Computed values

wurtzite AlN, scandium–hafnium defect pair (Sc_Al–Hf_Al) / PBE0 / pair binding energy for (Hf_Al–Sc_Al)^{1+} formed from Hf_Al^{1+} + Sc_Al^{0} (> 0 is attractive): 0.01 eV / pair binding energy for (Hf_Al–Sc_Al)^{0} formed from Hf_Al^{0} + Sc_Al^{0} (> 0 is attractive): 0.53 eV / pair binding energy for (Hf_Al–Sc_Al)^{1-} formed from Hf_Al^{1-} + Sc_Al^{0} (> 0 is attractive): 0.78 eV